DFT results

thallium thiocyanate (TlSCN) (Pbcm) by r2SCAN -> bulk over shear modulus 2.40, longitudinal sound speed 2.56 km/s, transverse sound speed 1.33 km/s, mean sound speed 1.49 km/s, Debye temperature 158 K, minimum lattice thermal conductivity 0.37 W/(m K)
La6Sb3TeSe2 (C2/m) by r²SCAN+rVV10 (remark: metallic, and in good metals electrons carry most of the heat) -> bulk over shear modulus 1.81, longitudinal sound speed 4.14 km/s, transverse sound speed 2.34 km/s, mean sound speed 2.60 km/s, Debye temperature 243 K, minimum lattice thermal conductivity 0.48 W/(m K)
AuGeTe (Pmn21) by r²SCAN+rVV10 (remark: metallic, and in good metals electrons carry most of the heat) -> bulk over shear modulus 2.56, longitudinal sound speed 2.60 km/s, transverse sound speed 1.32 km/s, mean sound speed 1.48 km/s, Debye temperature 149 K, minimum lattice thermal conductivity 0.34 W/(m K)
Sr3Sn4Bi (I4/mcm) by r2SCAN (remark: metallic, and in good metals electrons carry most of the heat) -> bulk over shear modulus 2.62, longitudinal sound speed 2.89 km/s, transverse sound speed 1.45 km/s, mean sound speed 1.63 km/s, Debye temperature 152 K, minimum lattice thermal conductivity 0.32 W/(m K)